[hybrid DFT (HSE06)] wolframite NiO4W, -3% equibiaxial strain in (100) (remark: not the ground state): longest distance from W to its first shell of neighbours = 2.097 Å, strain normal to the (100) plane = 3.115 %
[DFT (r2SCAN)] W2IrNi [Pmm2], -3% uniaxial strain along [100]: longest distance from W to its first shell of neighbours = 2.818 Å, mean transverse strain = 0.765 %
[DFT (r2SCAN)] beta-BW [Cmcm]: longest distance from W to its first shell of neighbours = 2.487 Å
[r2SCAN+rVV10] tungsten fluoride (WF5) [C2/c], -1.2% equibiaxial strain in (001): longest distance from W to its first shell of neighbours = 1.980 Å, strain normal to the (001) plane = 0.220 %
[DFT (r2SCAN)] MnP-type WP [Pnma], +1.5% biaxial strain in the (001) plane: longest distance from W to its first shell of neighbours = 2.556 Å, strain normal to the (001) plane = -1.109 %
[DFT (r2SCAN)] B19 IrW [Pmma], +1.6% equibiaxial strain in (001): longest distance from W to its first shell of neighbours = 2.811 Å, strain normal to the (001) plane = -0.976 %
[r2SCAN+rVV10] S5SeW2Zr [Cm], +1.5% equibiaxial strain in (001): longest distance from W to its first shell of neighbours = 2.825 Å, strain normal to the (001) plane = -0.773 %
[hybrid DFT (HSE06)] orthorhombic O3W [Pbcn], [100] axis strained uniaxially by +1%: longest distance from W to its first shell of neighbours = 2.104 Å, mean transverse strain = -0.526 %